Simulation summary

compound; symmetry; system; method; result
Al4GeO10Si; Amm2; nitrogen-on-oxygen substitution (site 4 of 6), 1 of 30 replaced; hybrid DFT (HSE06); "lattice constant a 9.297 Å; lattice constant b 3.538 Å; lattice constant c 9.296 Å; mean distance from the doped site to its 3 nearest neighbours 1.857 Å; change in volume per atom 0.711 %"
Au3Cu13; Amm2; Pd substituting for Au (next to 2 Au and 10 Cu), 1 in 6; DFT (r2SCAN); "lattice constant a 7.270 Å; lattice constant b 7.422 Å; lattice constant c 7.472 Å; mean distance from the doped site to its 12 nearest neighbours 2.631 Å; change in volume per atom -0.704 %"
BBe2F2FrO3; R32; -; DFT (r2SCAN); "lattice constant a 4.464 Å; lattice constant c 22.03 Å"
Pt4S3Se5; -; antimony-on-platinum substitution (site 3 of 4) in a sheet, 1 of 12 replaced; DFT (r2SCAN); "lattice constant a 3.642 Å; lattice constant b 12.63 Å; height between the outermost atoms 2.980 Å; mean distance from the doped site to its 6 nearest neighbours 2.694 Å; change in area per atom 0.220 %"